DFT results

According to HSE06, TiBaCs₂Se₅ [P2₁2₁2₁] has a calculated smallest direct band-gap energy Eg,dir of 1.48 eV and a calculated fundamental gap including spin–orbit effects of 1.46 eV.
According to HSE06, Bi4Fe2O9 [P1] has a calculated smallest direct band-gap energy Eg,dir of 3.00 eV.
According to r²SCAN+U, Cu₂Lu₂O₅ [Pna2₁] has a calculated smallest direct band-gap energy Eg,dir of 2.08 eV.
According to r²SCAN+U, FeCuF₆ [R32] has a calculated smallest direct band-gap energy Eg,dir of 1.91 eV.
According to HSE06, CuLiTe [P4/nmm] has a calculated smallest direct band-gap energy Eg,dir of 2.30 eV and a calculated fundamental gap including spin–orbit effects of 1.79 eV.
At the r²SCAN+rVV10 level, AlPtBiSe₄ [Cmc2₁] shows a calculated smallest direct band-gap energy Eg,dir of 1.20 eV.
According to r²SCAN+rVV10, CrSiO4(TeO3) [R-3m] has a calculated smallest direct band-gap energy Eg,dir of 2.14 eV.
According to HSE06, Rb3Fe2GaO6 [P21] has a calculated smallest direct band-gap energy Eg,dir of 4.43 eV and a D_calc of 4.32 g/cc.
According to r2SCAN, VAlO₄ [Cmcm] (non-spin-polarized) has a calculated smallest direct band-gap energy Eg,dir of 3.54 eV.
At the HSE06 level, TaTiAlO₆ [Pnc2] shows a calculated smallest direct band-gap energy Eg,dir of 4.09 eV and a calculated fundamental gap including spin–orbit effects of 3.96 eV.
At the HSE06 level, Ra2SiO4 [P213] shows a calculated smallest direct band-gap energy Eg,dir of 4.82 eV.
At the r2SCAN level, Sr₄ON₂ [P2₁/c] shows a calculated smallest direct band-gap energy Eg,dir of 0.85 eV.
At the r2SCAN level, Ga₂GeO₅ [R-3m] shows a calculated smallest direct band-gap energy Eg,dir of 3.86 eV.
At the r²SCAN+rVV10 level, GaBeSiP₃ [P222₁] shows a calculated smallest direct band-gap energy Eg,dir of 1.02 eV.
According to HSE06, RbLiN₂O₆ [P2₁] has a calculated smallest direct band-gap energy Eg,dir of 5.36 eV.
At the r2SCAN level, ordered Hg₀.₆Cd₀.₄Te [P3₂21] shows a calculated smallest direct band-gap energy Eg,dir of 0.87 eV.